rev-vdW-DF2 run on reaction Hf(NH2)CpCl* → HfCp(NH)Cl* + H* on Hf/N-terminated HfN(100) (remark: this method puts whole depositions too far uphill) finished: ΔE_rxn (species adsorbed separately) = -0.36 eV
RPBE//rev-vdW-DF2 run on the reaction Al(N(CH3)2)2(acac)* → Al(N(CH3)2)(acac)* + N(CH3)2* on Al-terminated NiAl(100), acac: acetylacetonate (remark: this method puts whole depositions too far uphill) finished: ΔE_rxn (species adsorbed separately) = -0.44 eV
r²SCAN on r²SCAN+rVV10 geometries run on non-crystalline TeO2, reaction Te-O + NH3 → Te-NH2 + H-O of one molecule with one Te-O bond, single reaction site picked for a low TS: breaking bond 1.95 Å, first shell of attacked Te 4 O, first shell of leaving O 2 Te, angle at leaving atom 134° (remark: the same calculation in r2SCAN+rVV10 missed its lab check on reaction energies; a learned potential made the glass; other bonds change too) finished: overall reaction energy from the free gas molecule and guest-free glass to the product (negative if downhill) = 0.42 eV
RPBE//rev-vdW-DF2 run on surface reaction HCHO_ads → HCO_ads + H_ads on Mo(110) with 10.7 × 10¹⁴ cm⁻² of preadsorbed O, simulation cell of 1.12 nm² in the surface plane (remark: not checked against measurements; the layer rearranges into a lower form than its reference; the layer has a lower arrangement that the search missed) finished: ΔE_rxn (species adsorbed separately) = -0.09 eV
r²SCAN+rVV10 run on amorphous SiO2 with 4.1 OH/nm², reaction O-H* + O-SiHMe2* → (O)2SiMe2* + H2 (later ligand exchange; following O-H* + SiH2Me2 → O-SiHMe2* + H2; the grafted Si is bonded to one O of the surface), 1.45 nm² slab cell (remark: not checked against measurements; one patch of a glass that a learned potential made) finished: ΔE to the non-interacting products (reaction energy) = -0.62 eV, reaction energy with products still adsorbed = -0.68 eV, ΔE_des of the gaseous product = 0.05 eV
r²SCAN+rVV10 run on p-OSG (SiCOH) with 2 CH3 per 3 Si (cell composition Si27C18O45H54), reaction Si-O + CH3OH → Si-OCH3 + H-O of one molecule with one Si-O bond, a single typical 1.61 Å bond between the attacked Si (bound to 4 O) and the leaving O (bound to 2 Si, bond angle 143°) (remark: this method missed its lab check on reaction energies; the glass is a bond-switching model) finished: overall reaction energy from the free gas molecule and guest-free glass to the product (negative if downhill) = 0.07 eV
r²SCAN+rVV10//rev-vdW-DF2 run on reaction AlH2(hfac)* → AlH(hfac)* + H* on Al/Cu-terminated η2-CuAl(001) (axes b < c < a), hfac: hexafluoroacetylacetonate (remark: this method puts whole depositions too far uphill) finished: ΔE_rxn (species adsorbed separately) = 0.11 eV
r²SCAN+rVV10 run on amorphous Si40O70 (SiOₓ, x = 1.75), reaction Si-Si + HCl → Si-Cl + H-Si of one molecule with one Si-Si bond, at one representative 2.34 Å bond, attacked Si coordinated to 3 O and 1 Si, leaving Si coordinated to 3 O and 1 Si at 102°, 115° and 120° to that bond (remark: this method missed its lab check on reaction energies; the glass is a bond-switching model) finished: overall reaction energy from the free gas molecule and guest-free glass to the product (negative if downhill) = 0.00 eV
RPBE//rev-vdW-DF2 run on SiH2I2* → SiH2I* + I* over Si-terminated CoSi2(111) in the presence of 1.3 iPr-amd per nm², 1.49 nm² cell, iPr-amd: N,N'-diisopropylacetamidinate (remark: not checked against measurements) finished: ΔE_rxn (species adsorbed separately) = -0.19 eV
HSE06-D3(BJ)//r²SCAN+rVV10 run on dimerized Si0.5Ge0.5(100)-(2×1) with all dimer atoms singly capped by hydrogen, etch step (*Ge)(*GeH)(*Si)SiH + H2O2(g) → (*GeH)(*Si)SiH(OH) + *Ge(OH) (H2O2 breaking the Si-Ge back bond), Si site, nearest neighbors before the step: H 1.49 Å, Si 2.36 Å, Ge 2.40 Å, Ge 2.45 Å, bond broken: 2.40 Å, cell area: 1.22 nm² (remark: not checked against measurements; one random arrangement of the alloy) finished: ΔE_rxn from isolated reactants to product = -3.57 eV
r²SCAN on r²SCAN+rVV10 geometries run on hydrogenated amorphous silicon carbide (SiC:H) with 42% H (modelled as Si40C44H60), reaction Si-H + HBr → Si-Br + H2 of one molecule with one Si-H bond, at one 1.49 Å bond picked as typical, with the attacked Si bonded to 2 H and 2 C, and the leaving H to 1 Si (remark: the same calculation in r2SCAN+rVV10 missed its lab check on reaction energies; the glass is a bond-switching model) finished: reaction energy (relative to the gas-phase molecule and pristine glass, by-product in the gas phase, negative if exothermic) = 0.18 eV
r²SCAN on r²SCAN+rVV10 geometries run on non-crystalline LaAlO3, reaction La-O + CH3OH → La-OCH3 + H-O of one molecule with one La-O bond, average of 3 typical bonds (remark: the same calculation in r2SCAN+rVV10 missed its lab check on reaction energies; a learned potential made the glass; the search is unsure in glasses with a metal; many such bonds gave no path; at some sites the attacked bond doesn't fully break; at some sites it includes a lasting rearrangement of the glass) finished: overall reaction energy from the free gas molecule and guest-free glass to the product (negative if downhill) = 2.07 eV
PBE0-D3(BJ) on r²SCAN+rVV10 geometries run on non-crystalline GeSe2, reaction Se-Se + CH3OH → Se-OCH3 + H-Se of one molecule with one Se-Se bond, average of 3 typical bonds (remark: the same calculation in r2SCAN+rVV10 missed its lab check on reaction energies; a learned potential made the glass; at some sites it includes a lasting rearrangement of the glass) finished: overall reaction energy from the free gas molecule and guest-free glass to the product (negative if downhill) = 1.19 eV
RPBE//r²SCAN+rVV10 run on β-Si3N4(0001) surface with 6.0 NH2 groups and 6.0 NH groups per nm², etch step (*N)2(*NH)Hf(NH2) + HF(g) → (*N)2(*NH)HfF + NH3(g) (HF replacing NH2; Hf in place of the reacting Si atom; the site also has a dative bond to *NH), periodic slab with a lateral area of 1.50 nm² (remark: not checked against measurements) finished: reaction energy from separated reactants to separated products = -1.49 eV, reaction energy before product desorption (relative to isolated reactants) = -1.54 eV, E_des of the gaseous product = 0.05 eV
optB88-vdW//rev-vdW-DF2 run on reaction Ru(CH2CHCHCH2)(PhEt)* + O* → Ru(cyclo[C(CHCH3)CHCHCHCHCH])(CH2CHCHCH2)* + OH* on Ru(0001), PhEt: ethylbenzene (remark: this method puts whole depositions too far uphill; a bond is so stretched that an adsorbate may be little more than its pieces; an adsorbate's ring lies on the surface, and has nearly left its metal) finished: ΔE_rxn (species adsorbed separately) = -0.21 eV
r²SCAN+rVV10//rev-vdW-DF2 run on the reaction Si2H6* → 2 SiH3* on Rh(211) precovered with 5.6 Cl per nm², 1.07 nm² cell (remark: not checked against measurements; an adsorbed state may be short-lived; only a state on top of the layer, and a chemisorbed one may have been missed; it may split as it lands; the slab's lower magnetic state isn't used) finished: ΔE_rxn (species adsorbed separately) = -4.96 eV
RPBE//rev-vdW-DF2 run on reaction Si2H6* → 2 SiH3* on Si-terminated C54-TiSi2(111) precovered with 5.9 I per nm², simulation cell of 1.36 nm² in the surface plane (remark: not checked against measurements; the surface itself rearranges; the layer has a lower arrangement that the search missed) finished: ΔE_rxn (species adsorbed separately) = 0.31 eV
r²SCAN+rVV10//rev-vdW-DF2 run on reaction SiHC(CH3)(NCH3)2* → Me-amd* + SiH* on Co(0001), Me-amd: N,N'-dimethylacetamidinate (remark: not checked against measurements; its magnetic state may differ from rev-vdW-DF2's) finished: ΔE_rxn (species adsorbed separately) = -1.63 eV
rev-vdW-DF2 run on surface reaction Si2H6_ads → SiH3SiH2_ads + H_ads on Ir(211) with 12.8 × 10¹⁴ cm⁻² of preadsorbed F, simulation cell of 1.09 nm² in the surface plane (remark: not checked against measurements; the layer rearranges into a higher form than its reference, and a lower one may exist; a pose with a barely broken bond is lower; an adsorbed state may be short-lived; it may split as it lands; an adsorbate has partly split) finished: ΔE_rxn (species adsorbed separately) = -1.18 eV
rev-vdW-DF2 run on dissociation of adsorbed SiCl3N(CH3)2 into adsorbed N(CH3)2 and SiCl3 on the (110) surface of tetragonal MoSi2, Mo/Si-terminated (remark: not checked against measurements) finished: ΔE_rxn (species adsorbed separately) = -0.12 eV
rev-vdW-DF2//r²SCAN+rVV10 run on hydroxylated monoclinic ZrO2(-111) with 2.3 terminal OH, 2.3 bridging OH and 2.3 H2O per nm², reaction O-H* + ZnEt2 → O-ZnEt* + C2H6 (first ligand exchange), 1.33 nm² slab cell (remark: not checked against measurements; other bonds change too) finished: reaction energy from separated reactants to separated products = -1.05 eV, energy of the adsorbed products relative to the separated reactants, before desorption = -1.28 eV, ΔE_des of the gaseous product = 0.22 eV
r²SCAN+rVV10//rev-vdW-DF2 run on opening of the adsorbed cyclo[CCCHCHCH] ring into CHCHCHCC* on Al-terminated Ni2Al3(10-11) (remark: not checked against measurements) finished: ΔE_rxn (species adsorbed separately) = 0.56 eV
r²SCAN on r²SCAN+rVV10 geometries run on non-crystalline In2O3, reaction In-O + H2S → In-SH + H-O of one molecule with one In-O bond, search over bonds of this kind, lowest result (remark: the same calculation in r2SCAN+rVV10 missed its lab check on reaction energies; a learned potential made the glass; the search is unsure in glasses with a metal; includes a lasting rearrangement of the glass) finished: overall reaction energy from the free gas molecule and guest-free glass to the product (negative if downhill) = 1.30 eV
r²SCAN+rVV10 run on amorphous BN with sp² bonding, reaction B-N + H2S → B-SH + H-N of one molecule with one B-N bond, breaking one 1.48 Å bond picked so that both TS and product lie low in energy, where the target B has 3 bonds to N and the outgoing N has 3 to B, the breaking one meeting the others at 102° and 143° (remark: this method missed its lab check on reaction energies; the glass is a bond-switching model; other bonds change too) finished: overall reaction energy from the free gas molecule and guest-free glass to the product (negative if downhill) = -2.03 eV
PBE0-D3(BJ) on r²SCAN+rVV10 geometries run on non-crystalline SrTiO3, reaction Sr-O + HCl → Sr-Cl + H-O of one molecule with one Sr-O bond, for cleavage of one typical Sr–O bond of length 2.59 Å, Sr center bound to 7 O, departing O bound to 1 Ti and 3 Sr, angles at O of 89°, 97° and 110° to the bond (remark: the same calculation in r2SCAN+rVV10 missed its lab check on reaction energies; a learned potential made the glass; other bonds change too; the search is unsure in glasses with a metal; the molecule falls apart with no barrier; includes a lasting rearrangement of the glass) finished: overall reaction energy from the free gas molecule and guest-free glass to the product (negative if downhill) = -0.50 eV
r²SCAN+rVV10//rev-vdW-DF2 run on reaction Cu(CH3)* → Cu* + CH3* on Al/Cu-terminated θ-CuAl2(101) (remark: this method puts whole depositions too far uphill) finished: ΔE_rxn (species adsorbed separately) = -0.24 eV
r²SCAN+rVV10 run on Si(100)-2×1 surface with one OH and one H per dimer and all OH groups aligned on one side of the row, reaction O-H* + O-Zr(C5H5)(NMe2)2* → (O)2Zr(C5H5)(NMe2)* + HNMe2 (later ligand exchange; following O-H* + ZrCp(NMe2)3 → O-Zr(C5H5)(NMe2)2* + HNMe2; the grafted Zr is bonded to one O of the surface), periodic cell with a 1.18 nm² cross section (remark: not checked against measurements; may be largely strain) finished: E(separated products) − E(initial state) = 0.02 eV, ΔE_rxn to the adsorbed products, prior to product desorption = -0.61 eV, energy required to desorb the gaseous product = 0.63 eV
optB88-vdW//rev-vdW-DF2 run on reaction Ni(acac)* → Ni* + acac* on Ni/Si-terminated NiSi(010) (axes b < a < c), acac: acetylacetonate (remark: this method puts whole depositions too far uphill) finished: ΔE_rxn (species adsorbed separately) = -1.33 eV
RPBE//rev-vdW-DF2 run on SiHI2* → SiHI* + I* on Si/Ti-terminated Ti5Si3(0001) (remark: not checked against measurements; the program warned about an electronic state) finished: ΔE_rxn (species adsorbed separately) = -1.16 eV
HSE06-D3(BJ)//r²SCAN+rVV10 run on 3C-SiC(001)-2×1:H, reaction Cl(g) + H* → HCl(g) (abstraction by a radical) at a surface Si atom, 1.52 nm² slab cell (remark: not checked against measurements; the path is probably at a poor site) finished: reaction energy from separated reactants to separated products = -0.78 eV, energy of the adsorbed products relative to the separated reactants, before desorption = -1.06 eV, ΔE_des of the gaseous product = 0.29 eV
ωB97M-V//r²SCAN+rVV10 run on GaP(110) clean surface, reaction Te (adatom) + P (top layer) → Te (top layer) + P (adatom) (an adatom's exchange into the top layer), 1.25 nm² slab cell (remark: not checked against measurements) finished: energy change of the reaction = 0.68 eV
optB88-vdW//rev-vdW-DF2 run on Al(CH3)Cl* dissociation to Al(CH3)* + Cl* on the (110) face of Al-terminated D0₂₃ (ZrAl3-type) ZrAl3 (remark: this method puts whole depositions too far uphill) finished: ΔE_rxn (species adsorbed separately) = -0.01 eV